Calculated properties

CaCo$_{2}$SiGe (No. 107), Sn dopant on a Si site, site fraction 1/5 by r2SCAN+rVV10 -> density of states within about 0.4 eV of the Fermi level 0.464 states/eV per atom
CaFeO2 (P4/mmm) by RPA@r2SCAN -> energy of mixing from CaO and FeO in the Fm-3m structure 116.4 meV/atom